Computed values

Compound, System, Method, Remark, "per-cell gain in infrared absorption intensity, given as that of one equally tall line [km/mol]"
α-cristobalite SiO2(101) with 4.9 single silanols per nm², "gain peak (mostly the antisymmetric C-H stretch of CH3 bonded to O) in the infrared difference spectrum (after less before, reacting groups only, field normal to the surface, 20 cm-1 line width) of the step O-H* + Si(nPr)(OMe)3 → O-Si(OMe)3* + C3H8, 1.6 nm² cell", r²SCAN+rVV10, not checked against measurements; the product may have lower forms, 23